First-principles data

## LaFe2AsN [Cmcm], (100) surface, 3.8 Å film
BLYP results
remark: doubtful
density of states within about 0.2 eV of the Fermi level: 0.754 states/eV per atom

## Co2ZrSi2 [I4/mmm]
vdW-DF-cx results
density of states within about 0.2 eV of the Fermi level: 0.508 states/eV per atom